According to HSE06, the (010) face of Mg2Nb2O7 (C2/m) (13.1 Å film) has an electron affinity χ of 2.9 eV.
According to HSE06+D3(BJ), a sheet of W2Mo3S9Se (Cm) (1 layer) (remark: doubtful) has an electron affinity χ of 3.9 eV.
According to r²SCAN, the (110) surface of In2PAs (Pca21) (10.3 Å film) has an electron affinity χ of 4.4 eV.
At the r2SCAN+rVV10 level, the (110) surface of LaCoC2 (Amm2) (11.8 Å film) shows an electron affinity χ of 2.9 eV.
According to BEEF-vdW, the (100) face of Rb2PdH4 (P4_2/mnm) (14.5 Å film) has an electron affinity χ of 1.9 eV.
At the SCAN level, a sheet of BiSbTe3 shows an electron affinity χ of 4.5 eV.
According to PBEsol, the (001) face of pyroxene SrCoGe2O6 (7.9 Å film) has an electron affinity χ of 4.0 eV.
At the r2SCAN+rVV10 level, the (110) face of InAsO4 (indium arsenate) (I4_1/amd) (9.7 Å film) shows an electron affinity χ of 5.7 eV.